1. Cu₃AgZn₂Sn₂S₈ (space group P1, no. 1): LDA (remark: doubtful: it includes the strain energy of another functional's geometry) ΔHf -0.48 eV atom⁻¹
2. 6H-BaRuO₃, S_O defect (site 2 of 2), site fraction 1/18: r2SCAN near-Fermi-level density of states (DOS, window half-width ≈ 0.4 eV) 0.656 states/eV per atom